Calculated properties

## Sr3Ir2O7 (I4/mmm)
r2SCAN meta-GGA results
magnetic moment: 0.0 μB/atom

## Mg12RhIn3 (P4/mmm)
r2SCAN meta-GGA results
B0: 50 GPa

## Zr2Zn2In (Cmmm)
r2SCAN meta-GGA results
imaginary part of the interband dielectric function at 0.5 eV: 31
imaginary part of the interband dielectric function at 0.75 eV: 28
imaginary part of the interband dielectric function at 1 eV: 29
imaginary part of the interband dielectric function at 1.25 eV: 28
imaginary part of the interband dielectric function at 1.5 eV: 25
imaginary part of the interband dielectric function at 2 eV: 20

## Ca2Pt3Ge5 (Cmc2_1)
r2SCAN meta-GGA results
⟨q_Bader⟩(Ca): 1.38 e
⟨q_Bader⟩(Pt): -1.19 e
⟨q_Bader⟩(Ge): 0.16 e

## KIn2AlCl6 (P-3m1)
r²SCAN+rVV10 shifted to the HSE06 gap results
index of refraction at 589 nm for light polarized perpendicular to the c-axis: 1.88
RI at 589 nm (along c): 1.84

## Y8GeAs3Te4 (R-3m)
r²SCAN+rVV10 results
remark: metallic, and in good metals electrons carry most of the heat
Pugh's ratio B/G: 1.55
longitudinal sound velocity vL: 4.81 km/s
transverse speed of sound: 2.84 km/s
average speed of sound: 3.14 km/s
Debye temperature (ΘD): 313 K
minimal lattice thermal conductivity (k_min): 0.65 W m⁻¹ K⁻¹

## Na10O3Br4 (I4/mmm)
r²SCAN with spin–orbit coupling results
spin splitting of the valence band: 0.00 meV
VB spin-splitting coefficient α: 0.00 eV Å
conduction-band spin splitting: 0.00 meV
conduction-band spin-splitting coefficient α: 0.00 eV Å

## Cu3Zn(OH)6Cl2 (P-3m1)
r²SCAN+U+rVV10 results
mean-field transition temperature TMF: 16 K
Curie–Weiss temperature: 16 K
magnon band width: 16 meV
expt.: Cu3Zn(OH)6Cl2 (herbertsmithite, R-3m): Curie-Weiss temperature = -300 K

## CaLaPtAg (Amm2)
r2SCAN meta-GGA results
total DOS at the Fermi energy calculated with SOC: 0.65 per eV per atom

## LaCrF6 (R-3m)
r²SCAN+U results
magnetic moment: 0.4 μB/atom

## mullite-type Bi2Ga2Al2O9
r2SCAN meta-GGA results
B0: 117 GPa

## La3AuSnSe7 (P63)
r²SCAN+rVV10 results
⟨q_Bader⟩(La): 1.86 e
⟨q_Bader⟩(Au): -0.15 e
⟨q_Bader⟩(Sn): 1.27 e
⟨q_Bader⟩(Se): -0.96 e

## RaH2SiP4O14 (P-1)
r2SCAN meta-GGA results
mean atomic volume: 12 Å^3/atom

## Li2FeF6 (P4_2/mnm)
r²SCAN+U shifted to the HSE06 gap results
long-wavelength limit of the optical refractive index n∞: 1.67
optical dielectric constant: 2.79
index of refraction at 589 nm: 1.73
long-wavelength refractive-index anisotropy: 0.143
double refraction for 589 nm light: 0.172
E_onset (direct absorption, α = 1/μm): 3.25 eV

## Sr2ScRhO6 (Fm-3m)
r2SCAN meta-GGA results
imaginary part of the interband dielectric function at 0.5 eV: 1.8
imaginary part of the interband dielectric function at 0.75 eV: 0.35
imaginary part of the interband dielectric function at 1 eV: 0.34
imaginary part of the interband dielectric function at 1.25 eV: 1.1
imaginary part of the interband dielectric function at 1.5 eV: 2.7
imaginary part of the interband dielectric function at 2 eV: 3.7

## Mn2TiAl (P4/mmm)
r2SCAN meta-GGA results
E_f: -0.3 eV/atom